DFT results

Q: What does DFT (r2SCAN) give for GaAlAsP [R3m] (plane: (0 0 1), along: 1 0 0)?
A: The ideal shear strength is 7.6 GPa and the shear strain corresponding to the ideal shear strength is 30 %.